Relaxed structures from a DFT study of the reaction Si-H* + MnCp2 → Si-Mn(C5H5)* + CpH (ligand exchange on a hydrogen-ended surface) on Si(100)-(2×1), with one H on each dimer atom

They can include metastable forms and reference structures, such as a clean host or a free molecule. Learned potentials proposed many of the starting structures, and made any amorphous part.

A slab (C10H34MnSi56, net moment 3 μB), relaxed in r2SCAN+rVV10 with the first 32 atoms held:
101
Lattice="10.8715 0 0 0 10.8715 0 0 0 27.5" pbc="T T F"
H 0.806 0.806 6.005
H 6.239 0.804 6
H 1.912 1.912 6.005
H 7.35 1.914 6
H 3.524 3.524 6.005
H 8.957 3.522 6
H 4.63 4.63 6.005
H 10.068 4.632 6
H 0.804 6.239 6
H 6.242 6.242 6.005
H 7.348 7.348 6.005
H 1.914 7.35 6
H 3.522 8.957 6
H 8.959 8.959 6.005
H 4.632 10.068 6
H 10.066 10.066 6.005
Si 0 0 6.928
Si 5.436 0 6.928
Si 2.718 2.718 6.928
Si 8.154 2.718 6.928
Si 0 5.436 6.928
Si 5.436 5.436 6.928
Si 2.718 8.154 6.928
Si 8.154 8.154 6.928
Si 4.077 1.359 8.287
Si 9.513 1.359 8.287
Si 1.359 4.077 8.287
Si 6.795 4.077 8.287
Si 4.077 6.795 8.287
Si 9.513 6.795 8.287
Si 1.359 9.513 8.287
Si 6.795 9.513 8.287
Si 8.129 0.025 9.646
Si 5.46 2.694 9.648
Si 10.846 2.74 9.641
Si 8.175 5.409 9.643
Si 2.696 5.457 9.643
Si 0.022 8.132 9.642
Si 5.414 8.18 9.64
Si 2.744 10.85 9.644
Si 1.357 1.361 10.914
Si 4.077 4.077 10.923
Si 6.794 6.797 10.912
Si 9.512 9.513 10.917
Si 6.794 1.359 11.094
Si 9.5 4.06 11.083
Si 1.359 6.794 11.078
Si 4.094 9.526 11.083
Si 10.866 0.006 12.23
Si 2.714 2.715 12.235
Si 5.438 5.442 12.232
Si 8.149 8.156 12.229
Si 5.451 0.003 12.512
Si 8.151 2.702 12.512
Si 10.86 5.423 12.46
Si 2.731 8.165 12.458
Si 4 1.448 13.743
Si 1.411 3.999 13.71
Si 6.707 4.157 13.737
Si 4.154 6.742 13.708
Si 9.434 6.855 13.696
Si 1.299 9.593 13.691
Si 9.577 1.239 13.756
Si 6.913 9.445 13.752
Si 2.203 0.506 14.94
Si 0.496 2.208 14.943
Si 4.873 3.287 14.937
Si 3.18 4.974 14.905
Si 7.647 5.95 14.941
Si 5.946 7.657 14.941
Si 10.401 8.628 14.885
Si 8.699 10.32 15.053
H 5.914 0.369 16.163
H 7.834 2.201 16.152
H 10.866 8.174 16.231
H 2.57 0.112 16.337
H 0.129 2.583 16.345
H 2.808 5.347 16.304
H 8.035 5.578 16.338
H 5.57 8.028 16.342
H 5.164 3.03 16.368
C 6.343 0.782 17.074
C 7.376 1.798 17.053
Mn 8.148 10.806 17.385
H 9.066 8.047 17.725
H 0.051 9.996 17.831
H 4.419 1.365 17.869
C 5.416 1.088 18.242
C 7.171 2.642 18.232
C 8.989 8.961 18.293
C 9.974 10 18.347
H 7.822 3.467 18.496
H 5.251 0.241 18.917
C 6.081 2.254 18.914
C 7.905 9.346 19.113
C 9.492 0.142 19.205
H 6.99 8.791 19.257
H 9.988 1.071 19.44
C 8.202 10.623 19.649
H 5.718 2.7 19.831
H 7.547 0.345 20.267

A slab (C10H34MnSi56, net moment 1 μB), relaxed in r2SCAN+rVV10 with the first 32 atoms held:
101
Lattice="10.8715 0 0 0 10.8715 0 0 0 27.5" pbc="T T F"
H 0.806 0.806 6.005
H 6.239 0.804 6
H 1.912 1.912 6.005
H 7.35 1.914 6
H 3.524 3.524 6.005
H 8.957 3.522 6
H 4.63 4.63 6.005
H 10.068 4.632 6
H 0.804 6.239 6
H 6.242 6.242 6.005
H 7.348 7.348 6.005
H 1.914 7.35 6
H 3.522 8.957 6
H 8.959 8.959 6.005
H 4.632 10.068 6
H 10.066 10.066 6.005
Si 0 0 6.928
Si 5.436 0 6.928
Si 2.718 2.718 6.928
Si 8.154 2.718 6.928
Si 0 5.436 6.928
Si 5.436 5.436 6.928
Si 2.718 8.154 6.928
Si 8.154 8.154 6.928
Si 4.077 1.359 8.287
Si 9.513 1.359 8.287
Si 1.359 4.077 8.287
Si 6.795 4.077 8.287
Si 4.077 6.795 8.287
Si 9.513 6.795 8.287
Si 1.359 9.513 8.287
Si 6.795 9.513 8.287
Si 8.13 0.024 9.643
Si 5.459 2.694 9.644
Si 10.848 2.741 9.643
Si 8.177 5.412 9.643
Si 2.695 5.458 9.644
Si 0.023 8.131 9.644
Si 5.412 8.177 9.643
Si 2.742 10.848 9.643
Si 1.359 1.359 10.916
Si 4.078 4.076 10.918
Si 6.795 6.794 10.916
Si 9.512 9.514 10.917
Si 6.795 1.359 11.086
Si 9.512 4.077 11.084
Si 1.359 6.794 11.084
Si 4.077 9.513 11.084
Si 0 0.001 12.231
Si 2.718 2.717 12.232
Si 5.437 5.436 12.232
Si 8.153 8.153 12.231
Si 5.435 -0.001 12.486
Si 8.154 2.718 12.486
Si 0 5.435 12.484
Si 2.718 8.154 12.484
Si 9.591 1.283 13.725
Si 3.999 1.435 13.726
Si 1.436 3.999 13.723
Si 6.719 4.155 13.726
Si 4.154 6.718 13.723
Si 9.436 6.872 13.722
Si 6.871 9.434 13.725
Si 1.282 9.589 13.722
Si 2.208 0.505 14.944
Si 0.509 2.212 14.946
Si 4.926 3.227 14.941
Si 3.224 4.929 14.941
Si 7.649 5.945 14.944
Si 5.942 7.644 14.946
Si 10.365 8.66 14.94
Si 8.663 10.362 14.938
H 2.58 0.118 16.337
H 0.136 2.594 16.34
H 5.309 2.845 16.332
H 2.848 5.306 16.337
H 8.035 5.573 16.337
H 5.559 8.017 16.34
H 10.741 8.284 16.336
H 8.281 10.745 16.328
H 5.53 0.055 16.549
H 8.098 2.63 16.558
C 5.546 0.072 17.631
C 8.078 2.61 17.639
H 9.54 0.995 18.139
H 3.99 1.588 18.108
H 6.56 4.162 18.119
H 7.16 9.483 18.134
C 4.726 0.877 18.454
C 8.821 1.729 18.473
C 7.271 3.425 18.464
C 6.424 10.2 18.467
Mn 6.803 1.346 18.814
C 5.087 0.65 19.806
C 8.462 2.005 19.831
C 7.495 3.059 19.815
C 6.141 10.556 19.824
H 4.644 1.128 20.667
H 8.871 1.529 20.709
H 7.014 3.497 20.676
H 6.614 10.145 20.703

A slab (C10H34MnSi56, net moment 1 μB), relaxed in r2SCAN+rVV10 with the first 32 atoms held:
101
Lattice="10.8715 0 0 0 10.8715 0 0 0 27.5" pbc="T T F"
H 0.806 0.806 6.005
H 6.239 0.804 6
H 1.912 1.912 6.005
H 7.35 1.914 6
H 3.524 3.524 6.005
H 8.957 3.522 6
H 4.63 4.63 6.005
H 10.068 4.632 6
H 0.804 6.239 6
H 6.242 6.242 6.005
H 7.348 7.348 6.005
H 1.914 7.35 6
H 3.522 8.957 6
H 8.959 8.959 6.005
H 4.632 10.068 6
H 10.066 10.066 6.005
Si 0 0 6.928
Si 5.436 0 6.928
Si 2.718 2.718 6.928
Si 8.154 2.718 6.928
Si 0 5.436 6.928
Si 5.436 5.436 6.928
Si 2.718 8.154 6.928
Si 8.154 8.154 6.928
Si 4.077 1.359 8.287
Si 9.513 1.359 8.287
Si 1.359 4.077 8.287
Si 6.795 4.077 8.287
Si 4.077 6.795 8.287
Si 9.513 6.795 8.287
Si 1.359 9.513 8.287
Si 6.795 9.513 8.287
Si 8.131 0.024 9.644
Si 5.46 2.695 9.643
Si 10.847 2.741 9.644
Si 8.177 5.411 9.643
Si 2.695 5.46 9.643
Si 0.023 8.131 9.643
Si 5.412 8.176 9.643
Si 2.74 10.848 9.643
Si 1.358 1.358 10.917
Si 4.08 4.078 10.916
Si 6.793 6.792 10.915
Si 9.513 9.514 10.918
Si 6.796 1.361 11.085
Si 9.51 4.075 11.085
Si 1.358 6.796 11.084
Si 4.075 9.513 11.083
Si 0 0 12.237
Si 2.72 2.719 12.226
Si 5.437 5.434 12.237
Si 8.152 8.151 12.226
Si 5.435 0.002 12.481
Si 8.153 2.718 12.493
Si 10.869 5.436 12.481
Si 2.717 8.155 12.486
Si 9.591 1.28 13.733
Si 4.002 1.44 13.719
Si 1.437 4.001 13.714
Si 6.717 4.154 13.736
Si 4.152 6.72 13.725
Si 9.431 6.869 13.72
Si 6.87 9.434 13.715
Si 1.282 9.589 13.731
Si 2.217 0.511 14.941
Si 0.515 2.218 14.941
Si 4.92 3.228 14.947
Si 3.219 4.931 14.94
Si 7.644 5.949 14.949
Si 5.941 7.651 14.941
Si 10.36 8.654 14.942
Si 8.654 10.356 14.942
H 2.601 0.14 16.336
H 0.151 2.605 16.336
H 5.28 2.85 16.344
H 2.834 5.306 16.334
H 8.023 5.586 16.345
H 5.566 8.036 16.335
H 10.732 8.27 16.337
H 8.269 10.721 16.337
H 8.347 2.516 16.44
H 0.048 10.836 17.205
C 8.203 2.634 17.505
H 6.642 1.112 17.95
H 9.698 4.197 18.023
C 10.725 0.125 18.256
C 7.312 1.881 18.306
C 8.926 3.514 18.344
H 9.076 9.561 18.664
H 1.262 1.773 18.755
Mn 9.279 1.533 19.027
C 9.741 10.332 19.024
C 0.486 1.091 19.072
C 7.472 2.298 19.66
C 8.48 3.316 19.684
C 9.757 0.014 20.339
C 10.766 1.032 20.368
H 6.915 1.929 20.509
H 8.824 3.855 20.554
H 0.175 1.628 21.223
H 9.141 10.573 21.168

A slab (C10H34MnSi56, net moment 1 μB), relaxed in r2SCAN+rVV10 with the first 32 atoms held:
101
Lattice="10.8715 0 0 0 10.8715 0 0 0 27.5" pbc="T T F"
H 0.806 0.806 6.005
H 6.239 0.804 6
H 1.912 1.912 6.005
H 7.35 1.914 6
H 3.524 3.524 6.005
H 8.957 3.522 6
H 4.63 4.63 6.005
H 10.068 4.632 6
H 0.804 6.239 6
H 6.242 6.242 6.005
H 7.348 7.348 6.005
H 1.914 7.35 6
H 3.522 8.957 6
H 8.959 8.959 6.005
H 4.632 10.068 6
H 10.066 10.066 6.005
Si 0 0 6.928
Si 5.436 0 6.928
Si 2.718 2.718 6.928
Si 8.154 2.718 6.928
Si 0 5.436 6.928
Si 5.436 5.436 6.928
Si 2.718 8.154 6.928
Si 8.154 8.154 6.928
Si 4.077 1.359 8.287
Si 9.513 1.359 8.287
Si 1.359 4.077 8.287
Si 6.795 4.077 8.287
Si 4.077 6.795 8.287
Si 9.513 6.795 8.287
Si 1.359 9.513 8.287
Si 6.795 9.513 8.287
Si 8.13 0.022 9.644
Si 5.459 2.693 9.643
Si 10.849 2.742 9.643
Si 8.177 5.414 9.643
Si 2.694 5.459 9.643
Si 0.022 8.13 9.643
Si 5.413 8.178 9.644
Si 2.743 10.849 9.643
Si 1.362 1.36 10.915
Si 4.075 4.073 10.915
Si 6.796 6.796 10.918
Si 9.511 9.512 10.918
Si 6.793 1.356 11.085
Si 9.512 4.078 11.083
Si 1.358 6.795 11.083
Si 4.079 9.515 11.085
Si 0.002 0.001 12.226
Si 2.719 2.717 12.236
Si 5.435 5.433 12.225
Si 8.154 8.154 12.239
Si 5.436 0 12.494
Si 8.152 2.717 12.48
Si -0.001 5.437 12.486
Si 2.718 8.156 12.481
Si 9.591 1.283 13.715
Si 3.999 1.436 13.736
Si 1.434 4.002 13.725
Si 6.714 4.15 13.718
Si 4.153 6.716 13.713
Si 9.436 6.871 13.731
Si 6.873 9.435 13.737
Si 1.285 9.594 13.72
Si 2.204 0.51 14.949
Si 0.502 2.213 14.941
Si 4.926 3.232 14.947
Si 3.223 4.934 14.94
Si 7.643 5.934 14.94
Si 5.937 7.636 14.941
Si 10.372 8.665 14.941
Si 8.671 10.371 14.943
H 2.566 0.133 16.346
H 0.117 2.588 16.334
H 5.303 2.871 16.344
H 2.849 5.319 16.334
H 8.013 5.547 16.334
H 5.55 7.995 16.337
H 10.758 8.293 16.336
H 8.309 10.757 16.34
H 5.637 10.665 16.425
H 8.181 8.112 17.187
C 5.488 10.785 17.49
H 6.946 1.513 17.997
H 3.953 9.235 17.951
C 7.987 8.284 18.236
C 6.179 0.824 18.32
C 4.612 10.016 18.299
H 6.311 6.878 18.66
H 9.434 9.897 18.726
C 6.986 7.644 19.01
Mn 6.555 9.697 19.013
C 8.652 9.227 19.05
C 5.74 0.632 19.658
C 4.76 10.46 19.651
C 7.034 8.197 20.329
C 8.071 9.184 20.346
H 6.08 1.183 20.521
H 4.209 10.096 20.506
H 6.422 7.9 21.167
H 8.368 9.784 21.193

A slab (C10H34MnSi56, net moment 1 μB), relaxed in r2SCAN+rVV10 with the first 32 atoms held:
101
Lattice="10.8715 0 0 0 10.8715 0 0 0 27.5" pbc="T T F"
H 0.806 0.806 6.006
H 6.239 0.804 6
H 1.912 1.912 6.006
H 7.35 1.914 6
H 3.524 3.524 6.006
H 8.957 3.522 6
H 4.63 4.63 6.006
H 10.068 4.632 6
H 0.804 6.239 6
H 6.242 6.242 6.006
H 7.348 7.348 6.006
H 1.914 7.35 6
H 3.522 8.957 6
H 8.959 8.959 6.006
H 4.632 10.068 6
H 10.066 10.066 6.006
Si 0 0 6.928
Si 5.436 0 6.928
Si 2.718 2.718 6.928
Si 8.154 2.718 6.928
Si 0 5.436 6.928
Si 5.436 5.436 6.928
Si 2.718 8.154 6.928
Si 8.154 8.154 6.928
Si 4.077 1.359 8.287
Si 9.513 1.359 8.287
Si 1.359 4.077 8.287
Si 6.795 4.077 8.287
Si 4.077 6.795 8.287
Si 9.513 6.795 8.287
Si 1.359 9.513 8.287
Si 6.795 9.513 8.287
Si 8.13 0.024 9.644
Si 5.46 2.694 9.644
Si 10.848 2.741 9.643
Si 8.177 5.412 9.643
Si 2.695 5.459 9.644
Si 0.023 8.131 9.644
Si 5.413 8.178 9.643
Si 2.742 10.848 9.643
Si 1.359 1.359 10.916
Si 4.078 4.076 10.917
Si 6.795 6.795 10.916
Si 9.512 9.514 10.919
Si 6.795 1.359 11.086
Si 9.512 4.076 11.084
Si 1.359 6.795 11.084
Si 4.078 9.513 11.084
Si 0.001 0.002 12.233
Si 2.718 2.717 12.231
Si 5.437 5.436 12.231
Si 8.153 8.153 12.233
Si 5.436 0 12.487
Si 8.154 2.718 12.488
Si -0.001 5.436 12.483
Si 2.719 8.155 12.484
Si 9.592 1.283 13.727
Si 3.998 1.435 13.725
Si 1.435 4 13.721
Si 6.719 4.156 13.726
Si 4.154 6.719 13.722
Si 9.435 6.87 13.724
Si 6.871 9.434 13.727
Si 1.284 9.591 13.724
Si 2.21 0.507 14.948
Si 0.51 2.214 14.945
Si 4.923 3.23 14.936
Si 3.223 4.931 14.938
Si 7.648 5.945 14.948
Si 5.941 7.644 14.946
Si 10.367 8.658 14.94
Si 8.666 10.36 14.938
H 2.586 0.125 16.342
H 0.138 2.602 16.338
H 5.298 2.852 16.328
H 2.847 5.307 16.335
H 8.031 5.57 16.342
H 5.553 8.018 16.338
H 10.742 8.283 16.336
H 8.288 10.737 16.331
H 5.564 0.17 16.54
H 7.987 2.573 16.517
C 5.579 0.162 17.622
C 7.998 2.574 17.599
H 9.602 1.096 18.084
H 6.412 4.071 18.141
H 7.068 9.435 18.089
H 4.088 1.749 18.179
C 8.872 1.815 18.425
C 6.353 10.165 18.439
C 4.808 1.004 18.486
C 7.159 3.358 18.456
Mn 6.81 1.36 18.803
C 5.126 0.644 19.832
C 8.582 2.116 19.774
C 7.527 3.063 19.804
C 6.074 10.462 19.791
H 9.044 1.655 20.635
H 6.55 10.004 20.647
H 4.723 1.097 20.726
H 7.076 3.479 20.693

A slab (C5H28MnSi56, net moment 3 μB), relaxed in r2SCAN+rVV10 with the first 32 atoms held:
90
Lattice="10.8715 0 0 0 10.8715 0 0 0 27.5" pbc="T T F"
H 0.806 0.806 6.005
H 6.239 0.804 6
H 1.912 1.912 6.005
H 7.35 1.914 6
H 3.524 3.524 6.005
H 8.957 3.522 6
H 4.63 4.63 6.005
H 10.068 4.632 6
H 0.804 6.239 6
H 6.242 6.242 6.005
H 7.348 7.348 6.005
H 1.914 7.35 6
H 3.522 8.957 6
H 8.959 8.959 6.005
H 4.632 10.068 6
H 10.066 10.066 6.005
Si 0 0 6.928
Si 5.436 0 6.928
Si 2.718 2.718 6.928
Si 8.154 2.718 6.928
Si 0 5.436 6.928
Si 5.436 5.436 6.928
Si 2.718 8.154 6.928
Si 8.154 8.154 6.928
Si 4.077 1.359 8.287
Si 9.513 1.359 8.287
Si 1.359 4.077 8.287
Si 6.795 4.077 8.287
Si 4.077 6.795 8.287
Si 9.513 6.795 8.287
Si 1.359 9.513 8.287
Si 6.795 9.513 8.287
Si 8.13 0.024 9.643
Si 5.45 2.697 9.645
Si 10.848 2.739 9.64
Si 8.172 5.422 9.646
Si 2.696 5.457 9.644
Si 0.02 8.127 9.642
Si 5.416 8.175 9.645
Si 2.752 10.847 9.64
Si 1.37 1.359 10.905
Si 4.073 4.081 10.931
Si 6.798 6.807 10.936
Si 9.508 9.507 10.914
Si 6.786 1.36 11.079
Si 9.505 4.076 11.073
Si 1.357 6.789 11.08
Si 4.091 9.515 11.087
Si 2.698 2.724 12.244
Si 5.442 5.434 12.244
Si 0.028 10.852 12.202
Si 8.147 8.182 12.261
Si 5.45 0.002 12.501
Si 8.138 2.726 12.469
Si 10.852 5.434 12.475
Si 2.727 8.147 12.467
Si 9.561 1.239 13.639
Si 3.995 1.438 13.719
Si 1.4 4.01 13.741
Si 4.153 6.724 13.721
Si 9.433 6.872 13.719
Si 1.285 9.561 13.704
Si 6.717 4.15 13.751
Si 6.901 9.482 13.788
Si 2.214 0.475 14.916
Si 0.496 2.142 14.859
Si 4.894 3.238 14.94
Si 3.202 4.945 14.941
Si 7.64 5.963 14.942
Si 5.935 7.665 14.948
Si 10.369 8.651 14.93
Si 8.717 10.39 15.014
H 2.556 0.13 16.329
Mn 9.271 1.389 16.311
H 0.037 2.256 16.35
H 2.841 5.322 16.341
H 8.032 5.623 16.343
H 10.79 8.252 16.308
H 5.209 2.876 16.352
H 5.548 8.001 16.353
H 6.512 0.994 16.986
H 7.395 3.544 17.045
C 7.452 1.339 17.386
C 7.895 2.685 17.463
C 8.438 0.524 18.071
C 9.129 2.705 18.159
H 8.368 10.334 18.241
H 9.733 3.582 18.337
C 9.451 1.386 18.559
H 10.34 1.086 19.091

A slab (C5H28MnSi56, net moment 3 μB), relaxed in r2SCAN+rVV10 with the first 32 atoms held:
90
Lattice="10.8715 0 0 0 10.8715 0 0 0 27.5" pbc="T T F"
H 0.806 0.806 6.005
H 6.239 0.804 6
H 1.912 1.912 6.005
H 7.35 1.914 6
H 3.524 3.524 6.005
H 8.957 3.522 6
H 4.63 4.63 6.005
H 10.068 4.632 6
H 0.804 6.239 6
H 6.242 6.242 6.005
H 7.348 7.348 6.005
H 1.914 7.35 6
H 3.522 8.957 6
H 8.959 8.959 6.005
H 4.632 10.068 6
H 10.066 10.066 6.005
Si 0 0 6.928
Si 5.436 0 6.928
Si 2.718 2.718 6.928
Si 8.154 2.718 6.928
Si 0 5.436 6.928
Si 5.436 5.436 6.928
Si 2.718 8.154 6.928
Si 8.154 8.154 6.928
Si 4.077 1.359 8.287
Si 9.513 1.359 8.287
Si 1.359 4.077 8.287
Si 6.795 4.077 8.287
Si 4.077 6.795 8.287
Si 9.513 6.795 8.287
Si 1.359 9.513 8.287
Si 6.795 9.513 8.287
Si 8.135 0.018 9.649
Si 5.46 2.693 9.644
Si 10.848 2.743 9.639
Si 8.177 5.413 9.64
Si 2.692 5.461 9.644
Si 0.019 8.134 9.649
Si 5.412 8.177 9.641
Si 2.742 10.849 9.639
Si 1.361 1.361 10.907
Si 4.074 4.075 10.913
Si 6.796 6.795 10.911
Si 9.514 9.513 10.939
Si 6.797 1.355 11.086
Si 9.513 4.079 11.079
Si 1.355 6.796 11.088
Si 4.075 9.512 11.079
Si 0.011 0.008 12.24
Si 2.715 2.717 12.227
Si 5.434 5.436 12.221
Si 8.15 8.147 12.249
Si 8.158 2.72 12.48
Si 10.869 5.433 12.489
Si 2.717 8.158 12.485
Si 5.43 10.869 12.484
Si 9.602 1.301 13.727
Si 3.995 1.434 13.72
Si 1.435 3.995 13.724
Si 6.711 4.147 13.711
Si 4.149 6.712 13.716
Si 9.431 6.858 13.742
Si 6.853 9.429 13.734
Si 1.294 9.597 13.736
Si 4.927 3.222 14.933
Si 3.225 4.925 14.936
Si 7.634 5.925 14.939
Si 5.931 7.632 14.944
Si 10.37 8.664 14.919
Si 8.659 10.374 14.892
Si 2.217 0.512 14.958
Si 0.515 2.215 14.96
H 2.618 0.14 16.349
H 5.311 2.847 16.329
H 2.852 5.305 16.332
H 8 5.523 16.333
H 5.541 7.999 16.341
H 0.137 2.606 16.351
H 10.761 10.526 16.69
Mn 9.536 9.573 16.93
H 7.646 7.45 17.69
C 8.241 8.228 18.141
H 6.862 9.983 18.116
C 7.825 9.568 18.368
H 10.174 7.196 18.558
C 9.577 8.093 18.603
C 8.91 10.263 18.96
C 9.991 9.353 19.105
H 8.927 0.439 19.219
H 0.095 9.59 19.5

A slab (C5H28MnSi56, net moment 3 μB), relaxed in r2SCAN+rVV10 with the first 32 atoms held:
90
Lattice="10.8715 0 0 0 10.8715 0 0 0 27.5" pbc="T T F"
H 0.806 0.806 6.005
H 6.239 0.804 6
H 1.912 1.912 6.005
H 7.35 1.914 6
H 3.524 3.524 6.005
H 8.957 3.522 6
H 4.63 4.63 6.005
H 10.068 4.632 6
H 0.804 6.239 6
H 6.242 6.242 6.005
H 7.348 7.348 6.005
H 1.914 7.35 6
H 3.522 8.957 6
H 8.959 8.959 6.005
H 4.632 10.068 6
H 10.066 10.066 6.005
Si 0 0 6.928
Si 5.436 0 6.928
Si 2.718 2.718 6.928
Si 8.154 2.718 6.928
Si 0 5.436 6.928
Si 5.436 5.436 6.928
Si 2.718 8.154 6.928
Si 8.154 8.154 6.928
Si 4.077 1.359 8.287
Si 9.513 1.359 8.287
Si 1.359 4.077 8.287
Si 6.795 4.077 8.287
Si 4.077 6.795 8.287
Si 9.513 6.795 8.287
Si 1.359 9.513 8.287
Si 6.795 9.513 8.287
Si 8.133 0.021 9.649
Si 5.46 2.695 9.645
Si 10.848 2.742 9.637
Si 8.177 5.411 9.643
Si 2.695 5.459 9.645
Si 0.018 8.135 9.648
Si 5.414 8.175 9.64
Si 2.742 10.848 9.636
Si 1.366 1.366 10.903
Si 4.08 4.079 10.92
Si 6.797 6.796 10.915
Si 9.513 9.514 10.936
Si 6.793 1.358 11.088
Si 9.51 4.068 11.08
Si 1.355 6.795 11.084
Si 4.075 9.513 11.074
Si 0.008 0.018 12.231
Si 2.718 2.718 12.229
Si 5.44 5.438 12.233
Si 8.143 8.156 12.248
Si 8.158 2.712 12.494
Si -0.001 5.423 12.477
Si 2.726 8.151 12.479
Si 5.426 10.867 12.479
Si 9.59 1.272 13.74
Si 4.001 1.438 13.722
Si 1.435 3.995 13.723
Si 6.721 4.156 13.729
Si 4.156 6.716 13.728
Si 9.427 6.84 13.722
Si 6.857 9.45 13.734
Si 1.318 9.618 13.71
Si 10.317 8.724 14.784
Si 4.928 3.227 14.939
Si 3.222 4.927 14.938
Si 5.935 7.656 14.95
Si 2.216 0.525 14.958
Si 0.503 2.215 14.952
Si 7.634 5.949 14.958
Si 8.626 10.384 14.97
H 0.143 2.606 16.349
H 5.303 2.847 16.336
H 2.844 5.304 16.334
H 5.556 8.023 16.35
H 10.585 8.383 16.346
H 2.593 0.132 16.351
H 8.017 5.574 16.354
Mn 9.363 9.441 16.992
H 9.367 1.37 17.983
H 7.125 10.758 18.181
C 9.316 0.353 18.337
C 8.124 10.422 18.407
C 10.399 10.442 18.76
H 0.563 10.748 18.765
C 8.496 9.135 18.901
H 7.83 8.31 19.103
C 9.912 9.139 19.08
H 10.51 8.314 19.436

A slab (C5H28MnSi56, net moment 5 μB), relaxed in r2SCAN+rVV10 with the first 32 atoms held:
90
Lattice="10.8715 0 0 0 10.8715 0 0 0 27.5" pbc="T T F"
H 0.806 0.806 6.006
H 6.239 0.804 6
H 1.912 1.912 6.006
H 7.35 1.914 6
H 3.524 3.524 6.006
H 8.957 3.522 6
H 4.63 4.63 6.006
H 10.068 4.632 6
H 0.804 6.239 6
H 6.242 6.242 6.006
H 7.348 7.348 6.006
H 1.914 7.35 6
H 3.522 8.957 6
H 8.959 8.959 6.006
H 4.632 10.068 6
H 10.066 10.066 6.006
Si 0 0 6.928
Si 5.436 0 6.928
Si 2.718 2.718 6.928
Si 8.154 2.718 6.928
Si 0 5.436 6.928
Si 5.436 5.436 6.928
Si 2.718 8.154 6.928
Si 8.154 8.154 6.928
Si 4.077 1.359 8.287
Si 9.513 1.359 8.287
Si 1.359 4.077 8.287
Si 6.795 4.077 8.287
Si 4.077 6.795 8.287
Si 9.513 6.795 8.287
Si 1.359 9.513 8.287
Si 6.795 9.513 8.287
Si 8.13 0.025 9.644
Si 5.458 2.696 9.643
Si 10.849 2.742 9.645
Si 8.178 5.41 9.642
Si 2.693 5.46 9.644
Si 0.023 8.132 9.642
Si 5.412 8.178 9.644
Si 2.743 10.849 9.643
Si 1.36 1.358 10.917
Si 4.075 4.077 10.918
Si 6.795 6.792 10.911
Si 9.513 9.513 10.915
Si 6.793 1.362 11.085
Si 9.512 4.076 11.087
Si 1.357 6.797 11.084
Si 4.077 9.515 11.087
Si 10.868 0.004 12.231
Si 2.716 2.718 12.235
Si 5.434 5.439 12.23
Si 8.153 8.152 12.223
Si 8.157 2.713 12.489
Si 10.867 5.442 12.487
Si 2.711 8.16 12.486
Si 5.442 10.869 12.487
Si 9.576 1.26 13.728
Si 4.001 1.433 13.727
Si 1.43 4.003 13.724
Si 6.721 4.158 13.721
Si 4.151 6.726 13.72
Si 9.434 6.884 13.726
Si 6.902 9.45 13.715
Si 1.269 9.592 13.728
Si 2.201 0.513 14.94
Si 0.492 2.212 14.935
Si 4.922 3.237 14.93
Si 3.22 4.938 14.937
Si 7.642 5.953 14.937
Si 5.946 7.665 14.922
Si 10.336 8.688 14.949
Si 8.628 10.4 15.03
H 2.575 0.137 16.339
H 0.118 2.585 16.335
H 5.297 2.875 16.33
H 2.85 5.31 16.337
H 8.012 5.577 16.337
H 5.573 8.043 16.323
H 10.75 8.271 16.325
Mn 7.699 0.089 17.223
H 4.815 0.798 17.771
C 5.726 0.615 18.321
H 6.652 2.643 18.439
C 6.699 1.589 18.67
H 5.65 9.29 18.698
C 6.167 10.231 18.811
C 7.739 0.934 19.38
C 7.411 10.427 19.465
H 8.623 1.403 19.785
H 8.004 9.662 19.943

A slab (C5H28MnSi56, net moment 5 μB), relaxed in r2SCAN+rVV10 with the first 32 atoms held:
90
Lattice="10.8715 0 0 0 10.8715 0 0 0 27.5" pbc="T T F"
H 0.806 0.806 6.005
H 6.239 0.804 6
H 1.912 1.912 6.005
H 7.35 1.914 6
H 3.524 3.524 6.005
H 8.957 3.522 6
H 4.63 4.63 6.005
H 10.068 4.632 6
H 0.804 6.239 6
H 6.242 6.242 6.005
H 7.348 7.348 6.005
H 1.914 7.35 6
H 3.522 8.957 6
H 8.959 8.959 6.005
H 4.632 10.068 6
H 10.066 10.066 6.005
Si 0 0 6.928
Si 5.436 0 6.928
Si 2.718 2.718 6.928
Si 8.154 2.718 6.928
Si 0 5.436 6.928
Si 5.436 5.436 6.928
Si 2.718 8.154 6.928
Si 8.154 8.154 6.928
Si 4.077 1.359 8.287
Si 9.513 1.359 8.287
Si 1.359 4.077 8.287
Si 6.795 4.077 8.287
Si 4.077 6.795 8.287
Si 9.513 6.795 8.287
Si 1.359 9.513 8.287
Si 6.795 9.513 8.287
Si 8.13 0.024 9.644
Si 5.458 2.696 9.643
Si 10.849 2.742 9.644
Si 8.178 5.409 9.642
Si 2.694 5.46 9.645
Si 0.023 8.131 9.642
Si 5.412 8.177 9.644
Si 2.743 10.848 9.643
Si 1.361 1.358 10.916
Si 4.076 4.077 10.919
Si 6.795 6.791 10.912
Si 9.514 9.513 10.915
Si 6.793 1.361 11.084
Si 9.513 4.077 11.087
Si 1.357 6.797 11.085
Si 4.076 9.513 11.086
Si 10.87 0.004 12.23
Si 2.717 2.718 12.234
Si 5.435 5.439 12.232
Si 8.153 8.151 12.222
Si 8.157 2.715 12.487
Si 10.869 5.442 12.488
Si 2.711 8.158 12.488
Si 5.44 10.869 12.485
Si 9.578 1.263 13.724
Si 4 1.432 13.725
Si 1.433 4.002 13.726
Si 6.721 4.157 13.723
Si 4.152 6.724 13.725
Si 9.434 6.884 13.727
Si 6.9 9.449 13.712
Si 1.27 9.593 13.729
Si 2.203 0.512 14.941
Si 0.494 2.211 14.935
Si 4.927 3.229 14.933
Si 3.224 4.932 14.942
Si 7.643 5.953 14.939
Si 5.948 7.665 14.926
Si 10.332 8.692 14.947
Si 8.623 10.405 15.021
H 2.579 0.139 16.341
H 0.117 2.582 16.335
H 5.31 2.853 16.33
H 2.853 5.304 16.341
H 8.014 5.577 16.338
H 5.579 8.046 16.328
H 10.742 8.28 16.326
Mn 7.757 0.04 17.25
H 5.1 10.081 18.432
H 5.696 1.827 18.543
C 6.355 1.015 18.809
C 6.039 10.505 18.755
C 7.175 9.778 19.195
C 7.688 1.143 19.283
H 7.253 8.703 19.262
H 8.22 2.069 19.438
C 8.194 10.71 19.522
H 9.182 10.47 19.885
